formula; space group; system; theory; remark; result
intermetallic Zr6FeAl2; P-62m; -; MS-B86bl; -; N(E) within ~0.4 eV of EF 1.044 states/eV per atom
intermetallic Ti2Rh9Zn; P4/mmm; neutral Rh-on-Ti antisite defect, 48-atom simulation cell; r2SCAN+D3(BJ)-ATM; -; N(E) within ~0.4 eV of EF 0.873 states/eV per atom
Ti4Ta2C5 (titanium tantalum carbide); C2/m; -; r²SCAN; -; N(E) within ~0.4 eV of EF 0.314 states/eV per atom
zincblende mercuric selenide; -; Si on the Hg site, on 1 of 16 sublattice sites; HSE06; -; calculated energy gap between occupied and unoccupied states 0.000 eV
intermetallic Ta5W4; I4/mmm; -; PET-OMAD-S (machine-learned potential); -; "G_VRH 68.73 GPa; polycrystalline Young's modulus (Hill) 186.7 GPa; elastic constant C11 308.0 GPa; elastic constant C12 174.9 GPa; elastic constant C13 172.7 GPa; elastic constant C33 320.6 GPa"
Ge3Sn3Pb2; C2; -; SevenNet-l3i5 (machine-learned potential); -; θD from elastic constants 116.3 K
Cu2SnTe3; Imm2; (010) surface, 6.4 Å film; HSE06; -; calculated VBM–CBM gap 0.51 eV
KAg2FeV2O8; P-3; neutral K-on-Ag antisite defect, 42-atom simulation cell; GGA-PBEsol; not the ground state; "total spin magnetic moment of the cell 15 μB; largest local spin magnetic moment μ_spin 3.803 μB"
LaIrPdAs2 (lanthanum iridium palladium arsenide); P4/nmm; Sn on the As site (5-fold site), on 1 of 16 sublattice sites; GGA-PBEsol; doubtful: the differences between the cells may be largely numerical noise or rounding; N(E) within ~0.4 eV of EF 0.455 states/eV per atom
ScNbAs; P4/nmm; Zr substituting for Sc, 1 in 8; GGA-PBEsol; -; substitution energy 0.01 eV
intermetallic Au8AgIn2; Immm; neutral Au vacancy (12-fold site), 33-atom supercell, referenced to the pure elements; WC; doubtful: it includes the strain energy of another functional's geometry; defect formation enthalpy ΔHf 1.04 eV
Al5As3Se3; Pm; neutral As interstitial, 33-atom cell; r²SCAN; -; maximum displacement of a host atom from its unrelaxed position 1.126 Å